First-principles data

TASK gives H interstitial near the amorphous Al2O3/amorphous Si3N4 interface (amorphous Si3N4 layer, 2.3 Å away from interface 2, bonded to 1 nitrogen when the charge is +1, and to 1 aluminum and 1 silicon when it is -1) (remark: one site in one model; one charge is only metastable; the H stays a proton, with its electrons on the stack's own atoms; its depth differs with its charge; the same calculation in HSE06 missed its lab check) a (0/-1) charge transition level above the VBM of amorphous Si3N4 of -0.70 eV. TASK gives interstitial O near the interfaces of the HfO2/SiO2 stack on Si(001) (2.0 Å into the amorphous SiO2 from interface 2, the first interface of SiO2 with HfO2, bonded to 1 Hf + 1 Si at charge -2) (remark: one site in one model; shallow levels aren't counted) a stable charge state throughout the Si band gap of -2 e. r2SCAN+rVV10//rev-vdW-DF2 predicts that the reaction Mo(NH)I* → Mo(HI)N* on Mo/N-terminated β-Mo2N(001) (remark: this method puts whole depositions too far uphill; the program warned about an electronic state) has a Δ_rE for separately adsorbed species of 2.34 eV. r2SCAN predicts that a freestanding 2.93 nm thick membrane with (001) surface orientation, made of TaAs (#109) (non-symmetric slab, 20 layers of atoms with tantalum topmost, at 300 K, current parallel to the less resistive <100> axis in the film plane) (remark: not checked against measurements; magnetic here, unlike the bulk, perhaps spuriously) has a conductance per unit width in the ballistic limit (Fermi energy shifted by -0.2 eV) of 10.5 G₀/nm, a conductance per unit width in the ballistic limit (Fermi energy shifted by -0.1 eV) of 8.52 G₀/nm, a conductance per unit width in the ballistic limit (Fermi energy shifted by +0.1 eV) of 5.63 G₀/nm and a conductance per unit width in the ballistic limit (Fermi energy shifted by +0.2 eV) of 5.63 G₀/nm. r2SCAN molecular dynamics predicts that one impact of a neutral 35 eV Ar atom on Mo(110)-(2×1)-O, 0.5 ML O in threefold hollow sites (incident along the normal, on a line that passes 0.97 Å from Mo 0.1 Å below the top and 1.70 Å from Mo at the top, slab at 0 K, depths below the host's highest atom, negative above it) (remark: one trajectory, not a mean) has a kinetic energy (KE) of the substrate atoms at a simulation time of 1 fs of 0.00 eV, a kinetic energy (KE) of the substrate atoms at a simulation time of 6 fs of 0.00 eV, a kinetic energy (KE) of the substrate atoms at a simulation time of 11 fs of 0.00 eV, a kinetic energy (KE) of the substrate atoms at a simulation time of 16 fs of 0.01 eV, a kinetic energy (KE) of the substrate atoms at a simulation time of 21.1 fs of 0.19 eV and a kinetic energy (KE) of the substrate atoms at a simulation time of 25.4 fs of 2.63 eV. binary-encounter-Bethe (BEB) theory on G0W0 levels//ωB97X-D3(BJ) predicts that gaseous SbHBr (name: bromohydridoantimony) (remark: not checked against measurements) has an electron-impact total ionization cross section (TICS) at 70 eV of 9.75 Å², an electron-impact total ionization cross section (TICS) at 100 eV of 8.86 Å², an electron-impact total ionization cross section (TICS) at 200 eV of 6.38 Å², an electron-impact total ionization cross section (TICS) at 500 eV of 3.47 Å² and an electron-impact total ionization cross section (TICS) at 1000 eV of 2.04 Å². r2SCAN on HSE06 geometries predicts that Be on C's site next to Be on C's site in C (Fd-3m) (charge +1, spin 1/2, about Cs symmetry) has a total spin population on the Be atoms of 0.08 electrons and a total spin population on the C atoms of 0.92 electrons. HSE06 on r2SCAN geometries predicts that substitutional Sb on the As site at the As-core 90° Shockley partial in GaAs (#216) (Burgers vector 1/6⟨112⟩, line along ⟨110⟩, glide plane (111), core structure: glide set, with the double-period reconstruction, one defect per 16.0 Å of line) (remark: the same calculation in r2SCAN missed its lab check in Si) has a defect–dislocation binding energy at E_F = E_V + 0.25 eV, positive for attraction of 0.35 eV and a defect–dislocation binding energy at E_F = E_V + 1.11 eV, positive for attraction of 0.70 eV. r2SCAN gives an O atom (bonded to 3 Ga; 2.47 Å from the defect) at interstitial H (charge +1; as a hydroxyl; nearest metals Ga at 2.5 Å, Ga at 2.5 Å, Ga at 2.7 Å, Ga at 2.9 Å and Ga at 3.1 Å) in amorphous Ga2O3 (remark: such values missed their lab check; a learned potential made the glass) an electric quadrupole coupling constant C_Q of the O-17 nucleus of 5.76 MHz and a quadrupolar asymmetry parameter η_Q of 0.52. PBE0-D3(BJ)/SMD//B3LYP-D4 predicts that the aqueous cleavage of the Si-H bond of SiH(SiH3)2-H (a cluster model of silicon) by HF (1 further explicit water, etchant at 1 mol/L, direct path with no adduct) (remark: this method missed its lab check; the change with temperature is unreliable) has a log10 of the reaction rate per bond in 1/s from the Eyring equation at 80 °C with 1 M etchant of -9.4. rev-vdW-DF2 predicts that the band of the antisymmetric N-H stretch of NH2 bonded to Si (the lower in wavenumber of 2 such; one mode per cell) at the reacting site before the step N-H* + Hf(NMe2)4 → N-Hf(NMe2)3* + HNMe2 on amorphous Si3N4 with 4.3 NH2 and 4.3 NH per nm² (1.2 nm² cell) (remark: not checked against measurements; one small patch, and a learned potential made the glass) has an IR intensity per cell with the field normal to the surface of 2.5 km/mol. r2SCAN+rVV10 predicts that the band of the antisymmetric Ru-C stretch of C bonded to O and Ru (one mode per cell) at the reacting site before the step O-Ru(C5H5)(CO)2* + H2O → O-Ru(OH)(CO)2* + CpH (earlier: RuCpEt(CO)2 binds at O-H and loses Et as C2H6) on α-cristobalite SiO2(101) surface with 4.9 single silanol groups per nm² (cell area 1.6 nm²) has a mean bond distance of the stretching bonds of 1.862 Å, a k_∥ (Cartesian, interatomic, along the bond) of 12.4 eV/Å² and a contribution of the assigned motion to the band of 65 %. LAK on r2SCAN geometries predicts that a Zn atom (bonded to 3 O; to 4 O without the defect; 3.00 Å from the defect) at interstitial H (charge -1; as a hydroxyl; nearest metals Zn at 2.4 Å, Ga at 2.6 Å, Zn at 2.6 Å, Ga at 2.6 Å and Zn at 3.0 Å) in amorphous gallium-zinc oxide (1:2 Ga:Zn) (remark: such values missed their lab check; a learned potential made the glass; metals trap two of the electrons, and in HSE06 such forms are almost never as stable as charge +1) has a C_Q (e²qQ/h) of ⁶⁷Zn of -21.0 MHz. HSE06 gives the O(i)–O(i) center in bixbyite Y2O3 (charge +1, spin 1/2, about C1 symmetry, nucleus: Y with 6 O at 2.16 to 2.32 Å, 2.3 Å from the atom with the most spin) (remark: the isotropic part lacks core polarization) a ⁸⁹Y HFC principal value (smallest in magnitude) of 2.65 MHz, an intermediate-magnitude principal value of the ⁸⁹Y hyperfine tensor of 2.94 MHz and a largest-magnitude principal component of A(⁸⁹Y) of 3.16 MHz. rev-vdW-DF2 predicts that SiHCl3 adsorbed on Ni-terminated δ-Ni2Si(100) (axes b < a < c) precovered with 5.7 CO per nm² (surface cell area 1.05 nm²) (remark: this method missed its lab check on clean surfaces; the layer rearranges into a higher form than its reference, and a lower one may exist; it may split as it lands; an adsorbed state may be short-lived) has an adsorption energy relative to that on the clean surface (positive = destabilized) of 0.97 eV. DD-PBE0 on HSE06 geometries predicts that the Ca(Hf)–Cu(i) center in baddeleyite-type HfO2 (charge +2, spin 1/2, about C1 symmetry, nucleus: O with 2 Hf at 2.07 to 2.10 Å, 1 O at 2.30 Å and 1 Ca at 2.37 Å, with the most spin) has an isotropic part of the ¹⁷O hyperfine tensor of -55.5 MHz, a ¹⁷O anisotropic hfi parameter (A∥ − a)/2 of -84.0 MHz, a ¹⁷O nuclear quadrupole coupling e²Qq/h of -9.25 MHz and a net unpaired spin inside the atomic Voronoi polyhedron of 0.533 electrons.